r2SCAN+rVV10//rev-vdW-DF2 run on adsorbate reaction HBr* + O* ⟶ OH* + Br* on the (110) surface of tungsten (remark: not checked against measurements) finished: energy of reaction with all species adsorbed separately = -1.39 eV
DFT (PBEsol) run on Hf-substituted brookite TiO₂ (6 Hf replacing Ti per 8 formula units), one quasi-random structure, cell and atomic positions fully optimized (remark: the same calculation in r2SCAN+rVV10 missed its lab check; these methods wrongly put other TiO2 phases below rutile; the brookite cell's phonons weren't tested) finished: energy with the rutile phase taken as zero = -22.5 meV per formula unit
optB88-vdW//rev-vdW-DF2 run on the reaction CH3CH2OH* → CH3CH2O* + H* on Ir(111) precovered with 11.6 F per nm², 1.03 nm² cell (remark: the same calculation in rev-vdW-DF2 missed its lab check on clean surfaces' barriers) finished: energy barrier for the surface reaction from the adsorbed initial state = 1.63 eV, E_a of the reverse step, with the products adsorbed apart as the reference = 0.92 eV, ΔE_TS relative to the clean surface (gas-phase reference for both) = -0.53 eV
rev-vdW-DF2//r2SCAN+rVV10 run on otherwise H-covered Si(001) with a (2×1) reconstruction, reaction Cl* + H* → HCl(g) (recombinative desorption) at the two atoms of one dimer (Si-Cl and Ge-H), 2.36 nm² surface cell (remark: not checked against measurements) finished: reaction energy to the separated products = 2.38 eV
r2SCAN meta-GGA run on Si-terminated fluorite NiSi2(111) under a thin melt-quenched SiC layer, layer areal density 44 atoms nm⁻², mean over 2 realizations, cleaved with the outermost plane 0.78 Å above the underlying (Ni) plane, surface cell of 151 Å² (remark: a learned potential made the layer) finished: d(Ni–C), mean over bonds between added atoms and substrate = 2.18 angstrom, d(Ni–Si), mean over bonds between added atoms and substrate = 2.54 angstrom, d(Si–C), mean over bonds between added atoms and substrate = 1.94 angstrom, d_avg of Si–Si bonds between added and substrate atoms = 2.44 angstrom
PBEsol on r2SCAN geometries run on bare monoclinic HfO₂(1̄11) slab, one impact of a neutral 25 eV Ar atom, incident along the normal, aimed at a point 0.1 Å from the highest Hf atom, on a line that passes 1.69 Å from O at the top and 0.10 Å from Hf 0.9 Å below the top, slab at 0 K, at the moment of the greatest force on the projectile (remark: not checked against measurements; one trajectory, not a mean) finished: potential energy U, with U = 0 for the slab at rest and the projectile infinitely far away = 19.88 eV
RPBE//rev-vdW-DF2 run on H-transfer step from adsorbed COOH to the Mo(110) surface, COOH* → CO₂* + H* (remark: not checked against measurements) finished: energy of reaction with all species adsorbed separately = -0.68 eV
rev-vdW-DF2 run on the reaction AlClF2* → AlClF* + F* on Al/Ir-terminated IrAl(110) (remark: this method puts whole depositions too far uphill) finished: energy of reaction with all species adsorbed separately = 0.66 eV
harmonic transition-state theory on RPBE//rev-vdW-DF2 run on dissociation of adsorbed Ru(cyclo[CCH₂CH₂CHCHCH₂CH₂CH]) into Ru* and cyclo[CCH₂CH₂CHCHCH₂CH₂CH]* on Ru(0001) (remark: only an estimate, as no saddle converged) finished: base-10 logarithm of the forward reaction rate constant in s⁻¹ at 200 °C = -1.2, base-10 logarithm of the forward reaction rate constant in s⁻¹ at 300 °C = 1.3, base-10 logarithm of the forward reaction rate constant in s⁻¹ at 400 °C = 3.1, 300 °C reverse rate constant per site at unit coverages, log10(k/s⁻¹) = 4.5
DD-r2SCAN run on monoclinic ZrO₂ [P2₁/c], sulfur dopant on an oxygen site, most stable configuration of each charge state (remark: not checked against measurements) finished: lowest principal elastic dipole moment at charge 0 (positive sign: defect expands the lattice) = -5.0 eV, intermediate eigenvalue of the elastic dipole tensor in charge state 0 (positive for lattice expansion) = 6.6 eV, largest principal value of the elastic dipole tensor in charge state 0 (positive for lattice expansion) = 22.4 eV
DFT (PBEsol) run on Mo_6 cluster adsorbed on bare tetragonal W₂N(001) adopting the β-Mo₂N structure, non-reacted adsorption configuration (remark: the same calculation in r2SCAN+rVV10 missed its lab check; rests on an intact structure that is metastable against reacting with the surface; the surface is metastable, as it has a lower form) finished: energy of the heaped or upright form less the flat-lying form = 0.07 eV
r2SCAN meta-GGA run on V_O defect in the vicinity of the interface between HfO₂/SiO₂ and Si₀.₅Ge₀.₅(001) coherently strained to Si, 2.2 Å into the amorphous SiO2 from interface 1, the upper (001) face of Si0.5Ge0.5 against SiO2, at a site bonded to 2 Si (remark: one site in one model; shallow levels aren't counted) finished: stable charge state for E_F from E_V to E_C in Si₀.₅Ge₀.₅ = 0.00 e